Calculations on a Ga atom (neighbours O at 1.83, 1.84, 1.84 and 1.88 Å; nearest metal Ga at 2.77 Å; 2.72 Å from the defect) at an O vacancy holding one H (charge 0; as H on metal; the missing O was bonded to 2 In and 2 Zn; nearest metals Zn at 1.7 Å, Zn at 1.8 Å, Ga at 2.7 Å, In at 2.7 Å and Ga at 3.3 Å) in non-crystalline InGaZnO₄ formed by cooling at 270 kelvin per picosecond with LAK on r2SCAN geometries (remark: a learned potential made the glass; it may ionize in a larger cell; this form is never the stable one in HSE06) yield a N_s↑ − N_s↓ in the atom's PAW sphere of 0.005 electrons, a p component of the local spin magnetization in the PAW sphere of 0.004 electrons and a d-orbital spin population in the atom's PAW sphere of 0.001 electrons.